Simulation summary

Formula  Functional  Remark  Result
CuInTe₂(103) [I4̄2d]/AgAlTe₂(103) [I4̄2d], fit 2  r2SCAN+rVV10  not checked against measurements  valence band offset (film relative to the substrate) 0.56 eV; conduction band offset (film relative to the substrate) -0.73 eV
I4/mmm TiAl3(001) on P-6m2 ZrTe(10-10)  r2SCAN+rVV10  -  work of separation (WoS) 2.00 J/m^2; minimum atom–atom distance between film and substrate 2.85 Å; work function difference (film minus the substrate) -0.31 eV